Q: What does r2SCAN+rVV10 give for Sr2Te6Y3 (space group C2/m, #12)?
A: The formation energy per atom is -1.80 eV/atom.